Simulation summary

[r2SCAN] Mg2CdC3N6 (space group C2/m): cell volume per atom = 11.6 Å³ per atom